Simulation summary

With PBE0@PBE, we obtain for Cd2HgZnS4 in P3m1 (P3m1-type order, 20% pairs of dissimilar atoms) a calculated bandgap energy of 2.31 eV.

Calculations on LiCuS in P63/mmc (+3% biaxial strain in the (0001) plane) with LDA (VWN) yield a calculated bandgap energy of 0.53 eV. Experimentally, LiCuS (phase not stated) has an optical gap of 2.5 eV (assuming forbidden direct transition, sputtered film, optical transmission and reflection).

With PBE, we obtain for TiCrC in R3m a calculated bandgap energy of 0.00 eV.

With B3LYP, we obtain for Sb2OSe2 in P4/nmm (remark: doubtful: the step to a band edge, which was taken from another method's bands, may not hold here) a calculated bandgap energy of 0.61 eV.

With HSE06, we obtain for AlBN2 in P-6m2 a calculated bandgap energy of 3.66 eV.

With AM05, we obtain for InB3P4 in P-43m (lattice fixed to that of GaB3P4) a calculated bandgap energy of 0.00 eV.

With r²SCAN+rVV10, we obtain for In3GaSe3S in P3m1 (+6.75% shear, axes [1-100] and [0001]) a calculated bandgap energy of 0.88 eV.

Calculations on ZrPtSe4 in P2/c (-0.5% biaxial strain parallel to (100)) with HSE06@PBE yield a calculated bandgap energy of 0.89 eV.

Calculations on Al2PAs in R3m (-0.5% uniaxial strain along [0001]) with GW (G0W0 from PBE) yield a calculated bandgap energy of 2.07 eV.

With GW (G0W0 from PBE), we obtain for InGaSe2 in Pm a calculated bandgap energy of 1.14 eV.

Calculations on Ta2W2Mo in I4mm (+2% biaxial strain in the (001) plane) with BLYP yield a calculated bandgap energy of 0.00 eV.

Calculations on hafnium titanate (HfTiO4) in C2/m (-2.4% biaxial strain parallel to (001)) with PBE yield a calculated bandgap energy of 2.87 eV. When HfTiO4 (orthorhombic, Pbcn) is measured, the optical gap is 3.42 eV (film, annealed, indirect allowed transition, XPS Hf:Ti 0.38:0.62, optical absorption).

With PBEsol, we obtain for rhombohedral BaTiO3 in R3m a calculated bandgap energy of 2.28 eV. Experiment gives BaTiO3 (perovskite, P4mm) a band gap of 3.22 eV.

Calculations on Li2TaNbO6 in R3 with GW (G0W0 from PBEsol) yield a calculated bandgap energy of 5.13 eV.

Calculations on Cd2AsBr in P3m1 (+1% biaxial strain in (0001), no Poisson relaxation) with PBE yield a calculated bandgap energy of 0.00 eV.

Calculations on SnGeSi14 in P-4m2 with PBEsol yield a calculated bandgap energy of 0.18 eV.

With PBEsol, we obtain for SiGe in Cm a calculated bandgap energy of 0.46 eV. Experiment gives Si0.5Ge0.5 (alloy, amorphous) an optical gap of 1.45 eV (film, hydrogenated a-Si,Ge:H, about 50 at.% Ge, glow discharge, Tauc plot).

With GFN1-xTB (tight binding), we obtain for PbSi3C4 in P3m1 (uniaxially strained by -0.75% along [11-20]) a calculated bandgap energy of 1.48 eV.

With LDA, we obtain for Ga4Al3N4As3 in Cm a calculated bandgap energy of 0.00 eV.

With PBEsol, we obtain for ScTaV2Re2 in Imm2 (+1.12% shear, axes [001] and [010]) a calculated bandgap energy of 0.00 eV.

Calculations on SnCdO2 in P4mm with PBE0@PBE yield a calculated bandgap energy of 1.80 eV.

With GLLB-SC, we obtain for PbCdSeTe in Pmm2 a calculated bandgap energy of 1.10 eV.

Calculations on InCrO3 in R3c (+2% biaxial strain parallel to (10-10)) with PBEsol yield a calculated bandgap energy of 0.68 eV.

With PBE+D3(BJ), we obtain for Al4TeSe2S in P3m1 (-1.5% biaxial strain parallel to (0001)) a calculated bandgap energy of 0.46 eV.